DFT results

DFT-PBEsol gives YAgSeS (P3m1) (2 + 2 superlattice) a formation energy from the elements of -1.28 eV per atom. DFT-PBEsol predicts that Sn5Si7 (P3m1) has a formation energy from the elements of 0.17 eV per atom. DFT (r2SCAN) gives BaEu4Y (P4/mmm) (remark: doubtful: it relaxed to a cell whose proportions differ from the given one's by over 8%) a lowest optical-branch frequency at the BZ center (negative for an imaginary mode) of 32.83 1/cm. PET-OMAD-S (machine-learned potential) predicts that nickel monoaluminide (C2/m) has an elastic-constant Debye temperature TD of 500.5 K. HSE12s predicts that ScCu2In (Fm-3m) (at the lattice parameters of GdCu2In) (remark: without LO-TO splitting) has a maximum zone-center phonon frequency (no LO-TO splitting) of 181 1/cm. DD-RSH-CAM gives BaB2GeO6 (R-3) (+1.5% strain along the [0001] axis, no transverse cell relaxation) a calculated smallest direct gap of 8.776 eV. DFT (r2SCAN) gives NaLuO2 (P6_3/mmc) (uniaxial strain ∥ [1-100]: -1%) a lowest optical-branch frequency at the BZ center (negative for an imaginary mode) of 33.35 1/cm, an average high-frequency dielectric constant of 3.419 and a directionally averaged long-wavelength refractive index of 1.849. PET-OMAD-S (machine-learned potential) gives IrAl5 (Pmmm) (+1.6% isotropic strain within the (010) plane) a cell volume per atom of 15.2 Å^3/atom.